Simulation summary

clean TiN(100) versus amorphous SiO$_{2}$ with a surface OH density of 4.1 per nm², initial uptake of tricarbonyl(trimethylenemethane)ruthenium after the inhibitor butyl(dimethylamino)dimethylsilane (100 Pa; a full layer wherever it stays), P$_{prec}$ = 10 Pa by transition-state theory on r2SCAN+rVV10 (no better than guessing on published processes) (remark: this method missed its lab check on sticking probabilities; first steps on ideal surfaces, not a film's selectivity; one patch of a glass that a learned potential made; the limits are for a further step that takes 1 s or no time; the reference surface relaxed to a lower form; the slab has a lower form; this approach missed its lab check on selectivity; uptake on SiO2 is rough) -> lower limit of log10(uptake rate on TiN(100) / uptake rate on SiO$_{2}$) at 150 °C 18.5, lower limit of log10(uptake rate on TiN(100) / uptake rate on SiO$_{2}$) at 250 °C 12.8, lower limit of log10(uptake rate on TiN(100) / uptake rate on SiO$_{2}$) at 350 °C 8.9, upper limit of the common logarithm of the ratio of the uptake rate on the (100) surface of TiN to that on SiO$_{2}$ at 150 °C 21.3, upper limit of the common logarithm of the ratio of the uptake rate on the (100) surface of TiN to that on SiO$_{2}$ at 250 °C 21.0, upper limit of the common logarithm of the ratio of the uptake rate on the (100) surface of TiN to that on SiO$_{2}$ at 350 °C 20.5